First-principles data

formula  symmetry  functional  remark  result
AuVC2O6  R-3  WC  doubtful: it includes the strain energy of another functional's geometry  heat of formation -1.2 eV per atom
Na2HCl  R-3m  PBE  -  ε_s 10